Relaxed structures from a DFT study of these cases:
- C on Ga's site with added H near the interface of Al2O3 on GaN(0001)
- C on Ga's site near the interface of Al2O3 on GaN(0001)

They can include metastable forms and reference structures, such as a clean host or a free molecule. Learned potentials proposed many of the starting structures, and made any amorphous part.

A periodic cell (Al52CGa74H4N75O79, charge +3), relaxed in r2SCAN:
285
Lattice="11.4785 0 0 -0.4415 11.47 0 -0.3313 -0.3754 23.6772" pbc="T T T"
N 7.882 5.488 0.039
N 0.82 10.085 0.042
N 8.766 2.45 0.104
N 2.541 4.005 0.094
N 10.976 4.782 0.147
N 6.564 0.17 0.236
N 0.357 1.689 0.199
N 4.768 6.258 0.176
N 6.985 8.545 0.155
N 3.934 9.359 0.217
N 1.704 7.06 0.264
N 10.066 7.827 0.282
N 9.182 10.896 0.261
Ga 5.188 1.482 0.677
Ga 2.176 2.195 0.709
Ga 7.377 3.732 0.673
Ga 2.57 10.627 0.746
Ga 8.324 0.728 0.847
Ga 10.493 3.005 0.782
Ga 4.33 4.466 0.758
Ga 1.243 5.247 0.822
Ga 9.591 6.004 0.807
Ga 6.575 6.745 0.777
Ga 3.5 7.567 0.83
Ga 0.358 8.355 0.831
Ga 5.701 9.828 0.836
Ga 10.987 11.337 0.791
Ga 8.708 9.087 0.868
N 5.207 1.46 2.667
N 2.12 2.221 2.684
N 10.515 2.982 2.74
N 7.409 3.737 2.678
N 4.314 4.502 2.724
N 6.537 6.796 2.739
N 2.562 10.644 2.713
N 10.965 11.384 2.746
N 8.304 0.702 2.78
N 1.234 5.283 2.767
N 9.618 6.023 2.762
N 3.443 7.576 2.77
N 0.357 8.342 2.775
N 8.73 9.102 2.798
N 5.667 9.872 2.773
Ga 3.452 0.967 3.328
Ga 5.652 3.234 3.334
Ga 6.524 0.202 3.37
Ga 0.365 1.707 3.358
Ga 8.736 2.494 3.374
Ga 2.554 3.997 3.37
Ga 10.948 4.762 3.398
Ga 7.844 5.509 3.362
Ga 4.769 6.288 3.362
Ga 1.679 7.064 3.398
Ga 10.054 7.813 3.374
Ga 6.965 8.578 3.402
Ga 3.889 9.373 3.361
Ga 0.819 10.124 3.373
Ga 9.185 10.889 3.385
N 6.53 0.212 5.334
N 3.44 0.997 5.293
N 0.355 1.693 5.346
N 8.745 2.486 5.343
N 5.643 3.261 5.302
N 2.524 4.026 5.341
N 7.838 5.54 5.324
N 4.743 6.325 5.324
N 10.036 7.825 5.339
N 3.877 9.393 5.323
N 0.821 10.123 5.337
N 10.938 4.766 5.367
N 1.647 7.093 5.37
N 6.957 8.607 5.354
N 9.187 10.885 5.353
Ga 5.202 1.489 5.947
Ga 7.406 3.759 5.949
Ga 4.308 4.534 5.923
Ga 0.301 8.358 5.921
Ga 2.582 10.695 5.91
Ga -0.519 11.369 5.914
Ga 8.302 0.698 5.967
Ga 2.111 2.24 5.973
Ga 10.513 2.972 5.982
Ga 1.211 5.312 6.003
Ga 9.596 6.04 5.966
Ga 6.515 6.817 5.954
Ga 3.427 7.615 5.953
Ga 8.72 9.103 5.981
Ga 5.64 9.899 5.958
N 8.344 0.672 7.944
N 5.195 1.506 7.908
N 7.413 3.76 7.908
N 4.286 4.557 7.875
N 9.581 6.042 7.932
N 6.503 6.841 7.913
N 3.401 7.657 7.912
N 8.678 9.108 7.947
N 5.637 9.932 7.92
N 2.667 10.829 7.895
N -0.396 11.079 7.943
N 2.079 2.283 7.952
N 10.551 2.911 7.96
N 1.175 5.429 7.988
N 0.062 8.553 7.962
C 0.439 9.931 8.17
N 1.704 9.921 8.428
Ga 8.739 2.476 8.537
Ga 5.623 3.293 8.501
Ga 2.521 4.101 8.528
Ga 4.717 6.347 8.481
Ga 6.922 8.643 8.531
Ga 6.52 0.244 8.558
Ga 3.444 1.089 8.623
Ga 0.397 1.611 8.629
Ga 10.898 4.774 8.567
Ga 7.809 5.548 8.551
Ga 1.609 7.313 8.583
Ga 9.912 7.805 8.641
Ga 3.894 9.422 8.564
Ga 9.191 10.838 8.612
N 5.575 3.3 10.436
N 4.718 6.388 10.414
N 6.451 0.298 10.519
N 8.7 2.498 10.477
N 2.546 4.075 10.492
N 10.838 4.795 10.546
N 7.772 5.571 10.521
N 6.959 8.723 10.476
N 3.798 9.466 10.528
N 3.329 0.982 10.579
N 0.314 1.671 10.616
N 1.618 7.186 10.583
N 10.023 7.801 10.603
N 9.229 10.924 10.589
Ga 7.34 3.759 11.046
Ga 1.175 5.326 10.977
Ga 6.463 6.907 11.038
Ga 10.431 2.991 11.112
Ga 4.331 4.617 11.064
Ga 3.444 7.658 11.11
Ga 5.61 9.977 11.089
Ga 8.238 0.729 11.163
Ga 5.109 1.572 11.185
Ga 2.077 2.322 11.182
Ga 8.736 9.152 11.159
Ga 9.485 6.032 11.289
Ga 2.519 10.695 11.281
Ga 0.245 8.255 11.407
O 0.685 10.122 11.362
Ga 11.285 0.02 11.501
H 8.316 0.642 12.696
O 1.017 5.134 12.807
O 6.546 7.387 12.806
O 7.248 3.384 12.866
O 4.694 4.779 12.921
O 3.852 7.559 12.912
O 5.391 10.021 12.929
O 4.741 1.933 12.97
O 1.763 2.575 12.998
O 9.113 8.962 13.002
O 10.331 3.012 13.053
O 9.001 6.139 13.165
O 2.594 10.921 13.233
O 0.182 7.9 13.316
O -0.064 0.088 13.541
Al 8.085 7.646 13.632
Al 5.546 3.322 13.754
Al 0.41 3.696 13.755
Al 5.307 8.352 13.839
Al 8.653 2.893 13.859
Al 3.99 6.088 13.912
Al 0.81 6.388 14.014
Al 4.239 10.85 13.992
Al 1.146 11.146 14.286
Al 10.463 8.957 14.356
Al 2.75 2.499 14.47
O 8.576 1.288 14.718
O -0.355 5.223 14.813
O 2.413 6.189 14.767
Al 10.139 0.416 14.917
O 6.984 8.528 14.857
O 4.084 3.567 15.023
Al 9.283 5.698 14.956
O 4.317 9.416 15.03
O 5.221 0.597 15.148
O 5.082 6.826 15.051
O 6.614 2.928 15.211
O 8.958 3.962 15.172
O 9.657 7.555 15.21
O 0.596 9.742 15.242
O 1.302 3.285 15.303
O 9.4 10.194 15.261
O 2.204 0.972 15.364
Al 6.931 1.141 15.562
O 7.516 5.862 15.69
Al 7.921 9.567 15.971
Al 6.492 7.241 16.155
O 10.821 1.339 16.277
Al 7.469 4.118 16.32
O 7.003 10.964 16.388
Al 2.418 6.485 16.523
Al 1.005 2.004 16.611
Al -0.158 4.996 16.614
Al 4.353 3.959 16.747
Al 4.082 9.139 16.723
Al 4.659 0.877 16.823
O 2.551 8.238 16.776
O 0.739 6.43 16.865
Al 0.973 9.149 16.918
O 9.716 5.739 17.02
O 7.952 8.217 17.117
Al 9.61 7.537 17.173
O 6.281 1.451 17.289
O 3.819 2.354 17.34
O 5.95 4.451 17.394
O 3.25 5.211 17.406
O 5.314 7.992 17.357
O 10.784 8.875 17.423
O 0.001 3.447 17.457
O 4.023 10.737 17.533
Al 9.884 2.302 17.674
O 8.615 3.582 17.696
Al 7.289 0.252 17.997
O 8.844 0.928 18.249
O 1.592 1.406 18.215
O 1.6 9.852 18.47
Al 9.091 5.069 18.674
O 9.771 7.282 19.033
Al 3.313 2.317 19.085
Al 5.096 7.643 19.088
Al 10.311 9.247 19.148
Al 5.908 4.603 19.235
O 6.01 10.795 19.245
Al 1.583 -0.052 19.254
O 2.135 3.693 19.334
O -0.572 10.97 19.302
O 10.604 2.125 19.36
Al 0.325 3.419 19.409
O 10.758 4.924 19.404
Al 2.942 5.317 19.391
O 4.668 5.978 19.421
O 1.706 6.643 19.43
O 3.786 8.804 19.414
O 8.721 10.077 19.351
Al 4.185 10.633 19.449
Al 9.919 0.458 19.599
O 3.481 0.573 19.629
O 4.821 3.248 19.693
O 7.589 5.101 19.665
Al 1.984 8.439 19.674
Al -0.166 6.644 19.813
O 6.529 8.056 19.939
Al 7.166 9.636 19.878
O 0.182 8.494 20.108
O 1.631 -0.302 21.146
O 9.307 0.622 21.315
O 6.765 2.09 21.316
O 0.537 3.572 21.314
O 3.057 5.122 21.31
O 4.044 10.599 21.361
O 3.392 2.277 21.52
O 5.837 4.77 21.506
O 10.809 6.283 21.546
O 2.094 8.637 21.49
Al 5.268 2.931 21.571
O 9.005 3.839 21.575
O 7.273 9.728 21.64
Al 3.204 0.44 21.701
Al 7.639 5.107 21.658
O 8.047 6.89 21.712
O 4.857 7.623 21.743
O 10.054 9.249 21.727
Al 0.512 9.567 21.773
Al 8.374 2.121 21.893
Al 2.239 3.636 21.89
Al 6.66 8.042 21.902
Al 10.636 4.5 21.953
Al 4.497 5.881 21.992
Al 9.655 7.506 22.128
Al 3.706 8.983 22.051
Al 8.793 10.478 22.113
H 6.266 -0.241 22.892
H 0.008 1.302 22.854
H 1.374 6.706 22.92
N 5.277 2.863 23.639
N 3.119 0.514 23.66

A periodic cell (Al52CGa74H4N75O79, charge +3), relaxed in r2SCAN:
285
Lattice="11.4785 0 0 -0.4415 11.47 0 -0.3313 -0.3754 23.6772" pbc="T T T"
N 7.882 5.492 0.041
N 0.818 10.091 0.041
N 8.763 2.455 0.102
N 2.537 4.009 0.096
N 10.973 4.787 0.149
N 6.559 0.174 0.235
N 0.354 1.696 0.198
N 4.768 6.261 0.174
N 6.985 8.548 0.155
N 3.933 9.362 0.219
N 1.7 7.065 0.266
N 10.066 7.832 0.28
N 9.178 10.9 0.258
Ga 5.183 1.487 0.68
Ga 2.173 2.198 0.712
Ga 7.375 3.737 0.675
Ga 2.568 10.631 0.747
Ga 8.319 0.733 0.842
Ga 10.488 3.011 0.783
Ga 4.327 4.47 0.758
Ga 1.24 5.252 0.824
Ga 9.59 6.012 0.811
Ga 6.574 6.748 0.779
Ga 3.498 7.569 0.828
Ga 0.356 8.364 0.834
Ga 5.7 9.831 0.835
Ga 10.982 11.344 0.787
Ga 8.707 9.091 0.866
N 5.198 1.465 2.671
N 2.113 2.225 2.688
N 10.505 2.991 2.74
N 7.405 3.746 2.682
N 4.309 4.506 2.725
N 6.533 6.801 2.743
N 2.557 10.648 2.716
N 10.951 11.395 2.742
N 8.291 0.712 2.775
N 1.229 5.291 2.769
N 9.617 6.037 2.767
N 3.439 7.577 2.769
N 0.356 8.358 2.78
N 8.725 9.106 2.798
N 5.664 9.874 2.771
Ga 3.444 0.968 3.335
Ga 5.648 3.239 3.334
Ga 6.514 0.205 3.369
Ga 0.354 1.716 3.358
Ga 8.728 2.5 3.377
Ga 2.549 4.002 3.369
Ga 10.941 4.77 3.398
Ga 7.844 5.518 3.367
Ga 4.764 6.29 3.364
Ga 1.673 7.074 3.398
Ga 10.056 7.828 3.384
Ga 6.961 8.582 3.405
Ga 3.886 9.373 3.356
Ga 0.808 10.147 3.375
Ga 9.168 10.898 3.378
N 6.508 0.209 5.333
N 3.429 0.987 5.305
N 0.335 1.708 5.343
N 8.731 2.491 5.347
N 5.64 3.266 5.303
N 2.517 4.029 5.34
N 7.845 5.552 5.331
N 4.738 6.323 5.328
N 3.877 9.38 5.316
N 0.8 10.176 5.34
N 9.145 10.895 5.339
N 10.93 4.778 5.367
N 1.64 7.109 5.374
N 10.051 7.854 5.357
N 6.95 8.608 5.359
Ga 11.34 -0.073 5.916
Ga 5.191 1.493 5.946
Ga 4.302 4.531 5.925
Ga 0.323 8.41 5.922
Ga 2.585 10.67 5.912
Ga 8.269 0.706 5.973
Ga 2.098 2.239 5.969
Ga 10.498 2.986 5.991
Ga 7.403 3.771 5.955
Ga 1.204 5.321 5.994
Ga 9.604 6.064 5.97
Ga 6.51 6.818 5.955
Ga 3.422 7.609 5.956
Ga 8.71 9.115 5.985
Ga 5.631 9.897 5.967
N 5.194 1.525 7.902
N 2.079 2.258 7.939
N 7.418 3.786 7.916
N 4.281 4.546 7.876
N 9.621 6.098 7.938
N 6.491 6.83 7.914
N 3.386 7.625 7.924
N 5.613 9.917 7.937
N 2.717 10.675 7.901
N 10.779 11.124 7.949
N 8.26 0.689 7.951
N 10.54 2.919 7.962
N 1.168 5.423 7.983
N 0.263 8.748 7.958
N 8.668 9.084 7.954
C 0.359 10.172 8.17
N 1.41 10.883 8.422
Ga 8.728 2.48 8.54
Ga 5.628 3.298 8.509
Ga 2.518 4.07 8.518
Ga 4.715 6.322 8.492
Ga 6.912 8.618 8.537
Ga 6.469 0.247 8.578
Ga 3.456 1.046 8.589
Ga 0.384 1.54 8.599
Ga 10.889 4.767 8.566
Ga 7.834 5.576 8.551
Ga 1.628 7.252 8.605
Ga 10.011 7.881 8.616
Ga 3.894 9.357 8.6
Ga 9.037 10.841 8.655
N 5.57 3.294 10.449
N 4.712 6.376 10.421
N 6.408 0.296 10.549
N 8.686 2.491 10.482
N 2.538 4.059 10.48
N 10.833 4.785 10.545
N 7.777 5.574 10.52
N 6.943 8.712 10.483
N 3.333 0.97 10.557
N 0.293 1.649 10.592
N 1.615 7.165 10.596
N 10.044 7.815 10.583
N 3.767 9.433 10.551
N 9.17 10.921 10.632
Ga 7.338 3.762 11.046
Ga 1.169 5.3 10.986
Ga 6.457 6.893 11.046
Ga 2.053 2.296 11.141
Ga 10.426 2.975 11.103
Ga 4.318 4.607 11.067
Ga 3.439 7.63 11.143
Ga 5.59 9.963 11.1
Ga 8.196 0.737 11.192
Ga 5.066 1.584 11.213
Ga 8.724 9.137 11.169
Ga 9.493 6.036 11.275
Ga 2.503 10.695 11.272
Ga 0.248 8.246 11.423
O 0.675 10.109 11.358
Ga 11.265 0.008 11.485
H 8.236 0.689 12.726
O 1.029 5.113 12.816
O 6.549 7.363 12.814
O 7.235 3.371 12.867
O 4.707 4.8 12.911
O 3.846 7.534 12.938
O 5.385 9.987 12.94
O 4.609 2.021 13.002
O 1.751 2.54 12.958
O 10.334 2.996 13.048
O 9.117 8.935 13.004
O 9.015 6.128 13.156
O 2.601 10.895 13.221
O 0.187 7.881 13.323
O -0.06 0.074 13.535
Al 8.088 7.623 13.639
Al 0.434 3.657 13.749
Al 5.546 3.357 13.764
Al 8.657 2.878 13.851
Al 3.982 6.061 13.942
Al 5.31 8.318 13.853
Al 0.809 6.364 14.022
Al 4.229 10.795 14.008
Al 1.155 11.14 14.275
Al 2.839 2.468 14.37
Al 10.467 8.943 14.36
O 8.592 1.28 14.731
O -0.348 5.203 14.828
O 2.405 6.185 14.789
Al 10.156 0.403 14.914
O 6.986 8.509 14.861
O 4.095 3.622 15.017
Al 9.291 5.683 14.95
O 4.317 9.381 15.049
O 5.233 0.58 15.115
O 5.088 6.802 15.065
O 6.614 2.916 15.206
O 8.957 3.951 15.163
O 9.664 7.539 15.214
O 0.602 9.738 15.238
O 2.265 0.956 15.331
O 1.361 3.254 15.26
O 9.402 10.182 15.255
Al 6.939 1.126 15.552
O 7.522 5.851 15.678
Al 7.924 9.554 15.969
Al 6.499 7.226 16.164
O 10.86 1.329 16.259
Al 7.473 4.105 16.313
O 7.004 10.949 16.381
Al 2.405 6.482 16.542
Al 1.054 2.005 16.573
Al -0.167 5.001 16.63
Al 4.354 3.971 16.744
Al 4.082 9.126 16.745
Al 4.656 0.872 16.794
O 2.547 8.233 16.791
O 0.725 6.434 16.887
Al 0.974 9.155 16.918
O 9.704 5.731 17.033
O 7.956 8.206 17.118
Al 9.616 7.532 17.181
O 6.281 1.437 17.271
O 3.831 2.357 17.318
O 0.023 3.441 17.435
O 5.957 4.453 17.391
O 3.248 5.214 17.421
O 5.32 7.981 17.366
O 10.784 8.882 17.416
O 4.024 10.739 17.525
Al 9.912 2.284 17.648
O 8.625 3.556 17.683
Al 7.296 0.247 17.986
O 8.859 0.916 18.225
O 1.615 1.401 18.191
O 1.605 9.855 18.469
Al 9.089 5.029 18.669
O 9.784 7.304 19.038
Al 3.313 2.313 19.059
Al 5.101 7.64 19.097
Al 10.315 9.245 19.148
Al 1.588 -0.049 19.247
Al 5.908 4.599 19.233
O 6.015 10.798 19.24
O 10.615 2.122 19.343
O 2.138 3.686 19.333
O -0.567 10.972 19.297
Al 0.33 3.419 19.401
O 10.761 4.923 19.39
Al 2.945 5.313 19.395
O 4.673 5.976 19.429
O 1.712 6.643 19.436
O 3.792 8.809 19.406
O 8.725 10.08 19.354
Al 4.19 10.64 19.445
Al 9.922 0.457 19.59
O 3.486 0.579 19.629
O 4.817 3.247 19.687
O 7.593 5.089 19.661
Al 1.99 8.442 19.673
Al -0.163 6.647 19.809
O 6.536 8.058 19.941
Al 7.169 9.639 19.877
O 0.191 8.501 20.111
O 1.635 -0.297 21.142
O 9.308 0.627 21.308
O 6.763 2.093 21.314
O 0.537 3.574 21.311
O 3.058 5.12 21.311
O 4.048 10.603 21.359
O 3.399 2.279 21.534
O 5.838 4.769 21.506
O 10.809 6.282 21.541
O 2.101 8.642 21.49
Al 5.264 2.931 21.57
O 9.007 3.84 21.573
O 7.274 9.731 21.64
Al 3.207 0.444 21.7
Al 7.64 5.106 21.66
O 8.049 6.889 21.711
O 4.858 7.626 21.74
O 10.055 9.252 21.725
Al 0.515 9.571 21.769
Al 8.373 2.123 21.891
Al 2.239 3.634 21.891
Al 6.663 8.044 21.901
Al 10.638 4.501 21.955
Al 4.498 5.882 21.99
Al 9.658 7.508 22.124
Al 3.711 8.988 22.053
Al 8.795 10.482 22.109
H 6.257 -0.236 22.891
H 0.006 1.311 22.854
H 1.367 6.712 22.922
N 5.277 2.867 23.642
N 3.116 0.516 23.662

A periodic cell (Al52CGa74H4N75O79, net moment 1 μB), relaxed in r2SCAN:
285
Lattice="11.4785 0 0 -0.4415 11.47 0 -0.3313 -0.3754 23.6772" pbc="T T T"
N 7.872 5.504 0.05
N 0.801 10.095 0.044
N 8.751 2.462 0.126
N 2.527 4.015 0.094
N 10.961 4.791 0.149
N 6.553 0.182 0.238
N 0.342 1.694 0.207
N 4.753 6.272 0.177
N 6.975 8.56 0.159
N 3.912 9.37 0.19
N 1.687 7.069 0.263
N 10.052 7.837 0.3
N 9.164 10.893 0.293
Ga 5.17 1.493 0.677
Ga 2.163 2.202 0.719
Ga 7.363 3.746 0.687
Ga 2.554 10.636 0.748
Ga 10.484 3.012 0.796
Ga 4.318 4.474 0.763
Ga 1.232 5.254 0.828
Ga 9.582 6.014 0.826
Ga 6.562 6.756 0.781
Ga 3.484 7.58 0.828
Ga 0.348 8.367 0.846
Ga 5.679 9.836 0.827
Ga 10.974 11.343 0.812
Ga 8.313 0.736 0.871
Ga 8.696 9.09 0.905
N 5.203 1.456 2.664
N 2.11 2.216 2.69
N 7.41 3.74 2.687
N 4.31 4.5 2.724
N 6.535 6.795 2.741
N 2.555 10.638 2.707
N 8.308 0.695 2.801
N 10.516 2.975 2.752
N 1.231 5.285 2.772
N 9.624 6.031 2.782
N 3.434 7.571 2.766
N 0.36 8.347 2.781
N 8.739 9.1 2.835
N 5.663 9.865 2.76
N 10.964 11.38 2.755
Ga 3.447 0.956 3.343
Ga 5.65 3.229 3.342
Ga 6.518 0.194 3.376
Ga 0.361 1.69 3.397
Ga 8.735 2.493 3.392
Ga 2.551 3.991 3.38
Ga 10.949 4.755 3.415
Ga 7.847 5.511 3.378
Ga 4.764 6.285 3.368
Ga 1.67 7.07 3.428
Ga 10.079 7.818 3.431
Ga 6.963 8.577 3.415
Ga 3.883 9.369 3.371
Ga 0.818 10.127 3.41
Ga 9.201 10.891 3.438
N 6.533 0.191 5.324
N 3.443 0.978 5.283
N 8.748 2.475 5.349
N 5.654 3.248 5.299
N 2.529 4.009 5.34
N 7.857 5.531 5.331
N 4.753 6.303 5.321
N 3.889 9.361 5.304
N 0.833 10.126 5.344
N 0.35 1.655 5.377
N 10.946 4.742 5.372
N 1.64 7.088 5.395
N 10.096 7.828 5.4
N 6.972 8.592 5.355
N 9.222 10.881 5.404
Ga 4.315 4.512 5.936
Ga 8.3 0.683 5.981
Ga 5.2 1.467 5.953
Ga 2.115 2.211 5.982
Ga 10.519 2.946 6.008
Ga 7.414 3.748 5.97
Ga 1.218 5.293 6.014
Ga 9.62 6.03 5.986
Ga 6.524 6.803 5.962
Ga 3.433 7.594 5.959
Ga 8.737 9.089 6.001
Ga 5.637 9.88 5.971
Ga 2.598 10.664 6.002
Ga 0.363 8.416 6.064
Ga -0.468 11.322 6.07
N 8.305 0.664 7.933
N 5.213 1.504 7.891
N 2.085 2.224 7.939
N 7.427 3.749 7.922
N 4.297 4.528 7.879
N 9.613 6.016 7.936
N 6.517 6.809 7.907
N 3.403 7.605 7.903
N 8.719 9.066 7.946
N 5.653 9.888 7.911
N 2.674 10.711 7.856
N 10.548 2.879 7.972
N 1.185 5.356 7.988
N 0.284 8.617 8.12
N -0.415 11.073 8.135
Ga 3.44 0.938 8.533
Ga 5.631 3.261 8.518
Ga 2.544 4.019 8.538
Ga 4.732 6.321 8.495
Ga 6.934 8.61 8.535
Ga 3.834 9.419 8.503
Ga 6.491 0.213 8.559
Ga 8.738 2.444 8.562
Ga 10.903 4.725 8.594
Ga 7.829 5.536 8.571
Ga 1.655 7.185 8.615
Ga 10.005 7.793 8.621
Ga 9.14 10.831 8.615
Ga 0.399 1.563 8.654
C 0.301 9.939 8.786
N 0.596 10.003 10.227
N 4.728 6.334 10.417
N 6.424 0.268 10.518
N 3.358 0.951 10.498
N 8.707 2.45 10.499
N 5.59 3.261 10.453
N 2.561 3.996 10.494
N 7.768 5.534 10.533
N 6.918 8.668 10.467
N 3.797 9.379 10.451
N 9.119 10.876 10.548
N 0.306 1.61 10.623
N 10.843 4.737 10.567
N 1.648 7.062 10.58
N 9.984 7.739 10.559
Ga 1.19 5.232 11.003
Ga 2.45 10.622 11.025
Ga 10.448 2.918 11.147
Ga 7.356 3.719 11.055
Ga 4.337 4.572 11.074
Ga 6.456 6.869 11.081
Ga 3.449 7.612 11.098
Ga 8.69 9.1 11.121
Ga 5.559 9.939 11.069
Ga 8.209 0.676 11.2
Ga 5.075 1.535 11.181
Ga 2.085 2.22 11.157
Ga 0.247 8.233 11.218
Ga -0.593 11.255 11.224
Ga 9.488 6.001 11.291
H 8.243 0.615 12.732
O 1.102 5.014 12.834
O 6.528 7.381 12.847
O 7.288 3.353 12.878
O 4.764 4.809 12.911
O 3.839 7.524 12.897
O 9.019 8.931 12.935
O 5.265 10.021 12.882
O 4.651 2.008 12.979
O 1.817 2.433 12.985
O -0.241 10.6 12.965
O 2.481 10.805 12.958
O 10.392 2.996 13.083
O 8.995 6.113 13.147
O 0.183 7.823 13.13
Al 8.083 7.642 13.673
Al 5.594 3.344 13.756
Al 0.537 3.553 13.781
Al 5.245 8.417 13.81
Al 8.72 2.906 13.883
Al 4.007 6.083 13.921
Al 0.825 6.364 13.927
Al 4.058 10.93 13.942
Al 10.534 9.145 14.051
Al 1.1 11.083 14.202
Al 2.954 2.348 14.368
O 8.662 1.334 14.745
O -0.287 5.224 14.835
O 2.405 6.2 14.763
Al 9.338 5.735 14.92
O 6.934 8.628 14.855
O 5.558 0.467 14.975
O 4.128 3.613 14.981
O 4.185 9.444 14.97
O 0.42 0.748 15.083
O 3.113 0.664 15.089
O 5.046 6.879 15.076
O 9.648 7.62 15.102
O 6.649 2.976 15.224
O 8.965 4.02 15.181
O 0.691 9.597 15.187
O 9.437 10.239 15.178
Al 10.152 0.492 15.341
O 1.429 3.082 15.306
Al 7.035 1.168 15.574
O 7.508 5.948 15.64
Al 7.96 9.636 15.924
Al 6.479 7.325 16.126
Al 7.456 4.22 16.288
Al 4.533 0.829 16.478
Al 2.408 6.492 16.511
O 7.273 11.093 16.548
Al 0.669 1.961 16.575
Al -0.168 5.074 16.639
Al 4.333 3.96 16.709
Al 4.054 9.163 16.662
O 10.372 1.432 16.804
O 2.574 8.217 16.844
O 9.713 5.826 16.948
O 0.733 6.506 16.919
Al 0.964 9.103 16.864
Al 9.614 7.613 17.028
O 7.964 8.274 17.073
O 6.164 1.43 17.194
O 3.826 2.348 17.249
O 5.916 4.52 17.361
O 3.222 5.21 17.41
O 5.319 8.07 17.353
O 10.756 8.92 17.422
O 0.01 3.545 17.474
O 3.98 10.761 17.458
O 8.515 3.809 17.764
Al 9.6 2.456 17.99
Al 7.169 0.366 18.068
O 1.535 1.367 18.062
O 1.549 9.855 18.458
O 8.524 1.19 18.73
Al 9.059 5.353 18.689
Al 3.305 2.314 18.939
O 9.696 7.224 18.99
Al 5.069 7.686 19.068
Al 10.275 9.317 19.11
Al 1.539 -0.02 19.188
Al 5.89 4.638 19.189
O 2.138 3.667 19.333
O 5.917 10.808 19.251
O -0.625 11.031 19.308
Al 0.318 3.483 19.374
O 10.72 4.968 19.411
Al 2.932 5.317 19.373
O 4.65 6.015 19.414
O 3.745 8.825 19.426
O 8.685 10.127 19.36
Al 4.1 10.665 19.361
O 10.587 2.201 19.484
O 1.68 6.643 19.464
O 3.395 0.611 19.599
Al 1.94 8.451 19.644
Al 9.871 0.515 19.681
O 4.806 3.271 19.661
O 7.536 5.202 19.701
Al -0.195 6.669 19.807
O 6.497 8.103 19.941
Al 7.116 9.694 19.872
O 0.111 8.504 20.071
O 1.584 -0.275 21.136
O 0.541 3.642 21.31
O 3.052 5.132 21.302
O 3.981 10.631 21.327
O 9.328 0.638 21.415
O 6.739 2.098 21.35
O 5.808 4.777 21.535
O 2.038 8.657 21.469
O 3.41 2.293 21.565
Al 5.241 2.946 21.558
O 8.973 3.862 21.59
O 10.778 6.313 21.551
O 7.247 9.764 21.642
Al 3.165 0.466 21.682
Al 7.607 5.134 21.652
O 8.024 6.923 21.727
O 4.832 7.646 21.747
O 10.033 9.266 21.748
Al 0.479 9.601 21.771
Al 8.353 2.139 21.914
Al 2.238 3.647 21.882
Al 10.616 4.521 21.945
Al 6.636 8.074 21.896
Al 4.479 5.899 21.992
Al 3.665 9.01 22.012
Al 9.633 7.527 22.149
Al 8.771 10.483 22.15
H 6.266 -0.22 22.895
H -0.015 1.299 22.863
H 1.349 6.716 22.919
N 3.098 0.522 23.659
N 5.268 2.876 23.657
